According to HSE06 on r²SCAN geometries, an O atom (bonded to 2 Ga and 1 Zn at 1.84 to 2.11 Å) in amorphous GaZnO_x (Ga/Zn = 5/1) (non-defective cell, melt-quench realization 7) (remark: such values missed their lab check; a learned potential made the glass) has an electric quadrupole coupling constant C_Q of the O-17 nucleus of 5.18 MHz.

According to RPBE on r²SCAN geometries, Li migration by the vacancy mechanism in VN (P-6m2) (on V's site, paired with a vacancy of V) (remark: not checked against measurements; a structure wasn't relaxed in its final electronic state; activation energies built on it missed their lab check) has an in-plane migration barrier, (001) plane of 2.06 eV, an upper-bound activation energy for migration in three dimensions of 3.04 eV and an E_saddle,max (solute hops) − E_min (solute–vacancy pair) of 0.46 eV.

According to rev-vdW-DF2, Ru(cymene)(chd) adsorbed on Ru(0001) precovered with 5.7 CO per nm² (1.59 nm² cell, chd: 1,3-cyclohexadiene, cymene: p-cymene) (remark: this method missed its lab check on clean surfaces) has an adsorption energy E_ads (negative = bound) of -2.07 eV and an adsorption energy penalty vs. the clean surface (positive = weaker binding) of -0.23 eV.

At the DD-PBE0 + transition-state theory with r²SCAN prefactors level, oxygen vacancy in amorphous In–Ti–O (In:Ti = 5:1) (site mean) (remark: a learned potential made the glass; not checked against measurements; leaves out hops that are too fast for the theory, which lowers the mean) shows a log10 of the vacancy hop rate (s⁻¹), lowest-barrier hop, charge state +2, 400 °C of 8.7.

According to r²SCAN + T-matrix and Boltzmann transport, interstitial Na in beta-Si3N4 (P63/m) (charge +1, no free-carrier scattering, 1e20 defects/cm³) (remark: this method missed its lab check on dopants that give free carriers; the defect's scattering is probably a little low; this method makes the pure crystal's conductivity far too high; rough, as an atom is too loosely held to be harmonic) has an average rate of phonon scattering by defects at 2 THz of 0.91 ns⁻¹, an average rate of phonon scattering by defects at 3 THz of 13 ns⁻¹, an average rate of phonon scattering by defects at 4 THz of 9.3 ns⁻¹, an average rate of phonon scattering by defects at 6 THz of 29 ns⁻¹, an average rate of phonon scattering by defects at 8 THz of 81 ns⁻¹ and an average rate of phonon scattering by defects at 12 THz of 37 ns⁻¹.

At the HSE06 on r²SCAN geometries level, a Zn atom (bonded to 4 O at 1.93 to 1.98 Å) in amorphous GaZnO_x (Ga/Zn = 1/2) (non-defective cell, melt-quench realization 3) (remark: such values missed their lab check; a learned potential made the glass) shows a ⁶⁷Zn quadrupole coupling constant (C_Q) of -16.5 MHz.

According to r2SCAN, a missing Zr atom adjacent to P at the Si position in zircon (ZrSiO4) (charge state -3) has a Bader charge on a single Si atom at 4.5 Å from the defect centre of 3.19 e, a Bader charge on a single Zr atom at 4.5 Å from the defect centre of 2.73 e and an O Bader charge averaged over 2 atoms located 4.6 Å from the center of the defect of -1.49 e.

At the rev-vdW-DF2 level, the reaction Ni(iPr-amd)2* → Ni(iPr-amd)* + iPr-amd* on Al/Ni-terminated NiAl(110) precovered with 7.3 CH3 per nm² (1.64 nm² cell, iPr-amd: N,N'-diisopropylacetamidinate) (remark: this method missed its lab check on clean surfaces' barriers; the barrier may be too high, as the path starts above the reactants' lowest state; only an estimate, as no saddle converged) shows an energy barrier for the surface reaction from the adsorbed initial state of 2.70 eV and an ETS relative to the gas-phase reactant of 1.64 eV.

According to LC-ωPBE-D3(BJ)/SMD//B3LYP-D4, Si–O bond cleavage in Si(OSiH3)F2-OSiH3 (a cluster model of SiO2) by HF2⁻ in aqueous solution (+1 explicit H2O, [etchant] = 1 M, associative route) (remark: this method missed its lab check; with so few waters the separated reactants lie too high, so the etchant seems too reactive) has a free energy of the pre-reaction complex with respect to the isolated reactants at 25 °C of 26.5 kJ mol⁻¹, a Gibbs free energy of the first transition state (Si-F bond formation) relative to the separated reactants at 25 °C of 29.0 kJ mol⁻¹, a Gibbs free energy of the first intermediate (adduct) relative to the separated reactants at 25 °C of 7.9 kJ mol⁻¹, a free energy of the second transition state (formation of the Si–O bond) relative to the isolated reactants at 25 °C of 33.7 kJ mol⁻¹, a second-intermediate free energy referenced to the free reactants (adduct, 25 °C) of 32.5 kJ mol⁻¹ and a TS3 free energy relative to infinitely separated reactants (Si–O scission with 2 H transfers, T = 25 °C) of 46.5 kJ mol⁻¹.

According to HSE06, N at the O position adjacent to B at the Si position in hafnon (hafnium(IV) silicate) (charge +3, spin 1/2, about C1 symmetry, nucleus: N with 1 O at 1.17 Å, part of the defect and with the most spin) has a smallest-magnitude principal value of the ¹⁴N hyperfine tensor of -19.2 MHz, an intermediate-magnitude principal value of the ¹⁴N hyperfine tensor of -23.7 MHz, a largest-magnitude principal value of the ¹⁴N hyperfine tensor of 106 MHz and a core-polarization correction to the ¹⁴N Fermi-contact hyperfine coupling of -43.3 MHz.

According to HSE06, Cu on La's site in hexagonal La2O3 (P-3m1) (charge +2, spin 1, about C1 symmetry, nucleus: La with 7 O at 2.33 to 2.77 Å, 2.75 Å from the atom with the most spin) (remark: a lower, rearranged state exists) has a spin density integrated over the atom's Voronoi cell of -0.010 electrons, a net p-electron spin within the atom's projector augmented-wave sphere of -0.002 electrons, a d-projected spin magnetization within the atom's PAW sphere of -0.004 electrons and a f-electron spin density integrated over the atomic PAW sphere of -0.001 electrons.

According to r²SCAN on HSE06 geometries, N at the O position adjacent to Ga at the In position in c-diindium trioxide (charge 0, spin 1/2, on the In site with 6 O at a mean 2.19 Å, about C1 symmetry, nucleus: N with 1 Ga at 2.00 Å and 3 In at 2.18 to 2.49 Å, part of the defect and with the most spin) has a ¹⁴N nuclear quadrupole coupling constant of 4.75 MHz and a spin density integrated over the atom's Voronoi cell of 0.817 electrons.

According to transition-state theory on HSE06-D3(BJ)//r²SCAN+rVV10, the reaction O-H* + Ti(C5Me5)(OMe)3 → O-Ti(OMe)3* + C5Me5H (first ligand exchange) on hydroxylated α-cristobalite SiO2(101) (single silanols, 4.9 OH/nm²) (1.63 nm² surface cell) (remark: r2SCAN+rVV10 missed its lab check on barriers) has a common logarithm of the rate coefficient in s⁻¹ for reaction from the adsorbed state at T = 100 °C of -4.8, a common logarithm of the rate coefficient in s⁻¹ for reaction from the adsorbed state at T = 200 °C of -1.1, a common logarithm of the rate coefficient in s⁻¹ for reaction from the adsorbed state at T = 300 °C of 1.3 and a common logarithm of the rate coefficient in s⁻¹ for reaction from the adsorbed state at T = 400 °C of 3.0.

At the harmonic transition-state theory on r²SCAN+rVV10//rev-vdW-DF2 level, the decomposition of surface-bound SiH3CH3 to surface-bound SiH2CH3 and H on Si-terminated IrSi(011) (b < a < c) bearing an F precoverage of 5.1 per nm² (1.57 nm² surface supercell) (remark: the same calculation in rev-vdW-DF2 missed its lab check on clean surfaces' barriers; it may split as it lands) shows a log10(kf/s⁻¹) at 200 °C of 11.7, a log10(kf/s⁻¹) at 300 °C of 11.8 and a log10(kf/s⁻¹) at 400 °C of 11.8.

According to PBEsol on HSE06 geometries, C on O's site next to Si on Zr's site in monoclinic ZrO2 (P21/c) (charge +1, spin 1/2, on the O site with 4 Zr at a mean 2.21 Å, about C1 symmetry, nucleus: Zr with 7 O at 2.02 to 2.31 Å, 3.21 Å from the atom with the most spin) (remark: this charge is never the stable one) has a quadrupolar coupling constant of ⁹¹Zr of -37.2 MHz and a spin density integrated over the atom's Voronoi cell of 0.012 electrons.

According to r²SCAN with HSE06 band edges, an interstitial P atom in magnesium aluminium oxide spinel (Fd-3m) (at the chemical-potential limit giving the lowest formation energy, Δμ(P) = 0 eV (elemental reference)) (remark: a lower state may be missing; the guest may have taken a host atom's site; an unsure finite-size correction; not checked against measurements) has a formation energy (charge +5, Fermi level at VBM) of -9.30 eV.

According to r²SCAN+rVV10//rev-vdW-DF2, SiH4* dissociation to SiH3* + H* on the (112) face of Si-terminated tetragonal WSi2 carrying 4.8 CH3 per nm² (1.24 nm² surface supercell) (remark: the same calculation in rev-vdW-DF2 missed its lab check on clean surfaces' barriers; the saddle is mainly another motion than the bond's breaking; it binds differently on the clean surface) has a ΔETS relative to the clean surface (gas-phase reference for both) of 0.40 eV.

At the r²SCAN+rVV10 level, one N2 molecule in a-GeSe2 (bottleneck geometry for a single cell: centre to nearest atom of the empty glass 2.51 Å, shortest guest–glass separation N···Se 2.97 Å) (remark: not checked against measurements; a learned potential made the glass) shows a permeation activation energy EP (maximum along the most favorable pathway through the glass, measured from the free gas) of 0.63 eV, an overall diffusion barrier along the optimal minimum-energy path (MEP) through the glass, referenced to the lowest-energy site of 0.86 eV and a zero-point contribution to the permeation barrier of 0.03 eV.

At the r²SCAN with a full core hole level, an O atom (neighbours Zn at 1.99 Å (which has 4 O), In at 2.09 Å (5 O), In at 2.18 Å (6 O)) in amorphous InZnO_x (In/Zn = 1/2) (defect-free, melt-quenched sample 1, broadened by 1 eV, energy scale aligned to the experimental peak of ZnO) (remark: such values missed their lab check; a learned potential made the glass) shows an O K-edge onset energy (σ = 0.25 Mb) of 531.27 eV, a center of mass of the O K-edge XAS spectrum between 528 and 548 eV of 538.18 eV, an O K-edge NEXAFS peak position (1st of 2) of 533.1 eV and an O K-edge absorption peak energy (2nd of 2 peaks) of 538.7 eV.

At the optB86b-vdW on r²SCAN geometries level, Y migration by the vacancy mechanism in NbN (P-6m2) (on Nb's site, paired with a vacancy of Nb) (remark: the same calculation in r2SCAN missed its lab check) shows an Ea for diffusion at constant cv of 2.38 eV.

According to rev-vdW-DF2, H atom adsorbed on the Ir(100) surface has a sum of net atomic Bader charges over the adsorbate of -0.14 e, a ΔΦ upon adsorption (1 adsorbate per 1.19 nm²) of 0.00 eV and a highest harmonic vibrational frequency of the adsorbate of 1364 cm⁻¹.

According to r2SCAN, Ru on Cd's site in zinc-blende CdTe (F-43m) (net spin 1 μB at charge +1 and 2 μB at charge 0, in a metastable form at charge 0) (remark: such values missed their lab check) has an emission linewidth at 0 K for hole capture by the 0 charge state of 0.09 eV.

At the PBEsol ΔSCF on r²SCAN+rVV10 geometries level, an O atom (in C4H10AlO; bonded to C and Al, and to Cu of the surface) of the adsorbed product of the step AlMe2(OiPr) → AlMe(OiPr)* + Me* on bare (111)-oriented copper surface (coverage = 1.14/nm2) (remark: not checked against measurements; the product may have lower forms) shows a core-level O 1s binding-energy shift (relative to O bonded to C and Al in gaseous AlMe2(OiPr), after adding the adsorbate-free surface's work function) of -0.82 eV.

At the HSE06 ΔSCF level, an O atom (bonded to 1 H at 0.99 Å, 1 Ga at 1.91 Å and 1 Zn at 1.98 Å; bonded to the added H; 1.5 Å into the amorphous InGaZnO4 from the interface) at Fe on Ga's site with added H (charge +1; spin moment 5 μB; 1.6 Å into the amorphous InGaZnO4 from the interface) in a stack of a-Al2O3-coated a-InGaZnO4 (remark: atoms' shifts narrowly missed their lab check; one small model of the interface; the mean of any spin-split line) shows an O 1s chemical shift from the average binding energy in the bulk-like region of the amorphous InGaZnO4 in the absence of the defect of 1.80 eV.

At the HSE06 level, an interstitial Ag atom in corundum (aluminum(III) oxide) (M_tot = 1 μ_B at q = 0, M_tot = 0 μ_B at q = -1, metastable state at q = 0) (remark: one charge is never the lowest (negative U)) shows a trap level Et − Ev (0/-) of 6.24 eV and a trap depth Ec − Et (0/-) of 1.87 eV.

At the binary-encounter-Bethe (BEB) theory on G0W0 levels//ωB97X-D3(BJ) level, gaseous Mo(CF3)F5 (name: pentafluoro(trifluoromethyl)molybdenum) (remark: not checked against measurements) shows a 200 eV total electron ionisation (EI) cross-section of 13.7 Å², a 500 eV total electron ionisation (EI) cross-section of 9.18 Å² and a 1000 eV total electron ionisation (EI) cross-section of 5.88 Å².

According to HSE06 on r²SCAN+rVV10 geometries, rs-Zn0.67Mg0.33O with 8.33% In and 4.17% charge-compensating vacancies on the cation sites (σ = 0, single SQS configuration, Zn26Mg16In4O48) (remark: the same calculation in r2SCAN+rVV10 missed its lab check) has a relative energy (wurtzite phase = 0) of 46.4 meV per formula unit.

According to B3LYP-D4/C-PCM, the second transition state in the aqueous cleavage of the Ge-Ge bond of Ge(OH)3-GeH3 (a cluster model of germanium) by water (helped by NH3) (3 further explicit waters, etchant at 1 mol/L, associative path; at this point: Ge-Ge breaks) has a d(Ge–Ge) for the bond to the leaving group of 3.438 Å and a magnitude of the imaginary vibrational frequency of 54 cm⁻¹.

At the HSE06 on r²SCAN geometries level, an extra Ir atom in organosilicate glass (SiCOH) with one methyl group to each Si (charge 0, mean over cells' lowest sites) (remark: not checked against measurements; the glass is a bond-switching model) shows a solution energy with a gas-phase Ir atom as reference of -2.58 eV.

According to r²SCAN on HSE06 geometries, Ir at the Sn position in rutile tin(IV) oxide (charge +2, spin 1/2, about D2h symmetry, nucleus: Sn with 6 O at 2.05 to 2.12 Å, 3.22 Å from the atom with the most spin, mean of 2 alike) has a spin density integrated over the atom's Voronoi cell of -0.002 electrons.

At the PBEsol on r²SCAN geometries level, substitutional Zn on the Ta site in amorphous Ta50Si20N30 (mean of the per-site values) (remark: not checked against measurements; a learned potential made the glass; sites were chosen for an easy hop of the host's atom) shows a solute–vacancy binding energy for an adjacent Ta vacancy (positive = attraction) of 0.08 eV.

At the PBEsol level, the band of the O-H stretch of hydrogen-bonded OH bonded to Hf (one mode per cell) at the reacting site before the step O-H* + HfCl4 → O-HfCl3* + HCl on amorphous HfO2 surface model (OH coverage = 6.7 nm⁻²) (1.2 nm² supercell) (remark: one small patch, and a learned potential made the glass) shows a d_avg of the bonds involved in the stretching mode of 0.985 Å.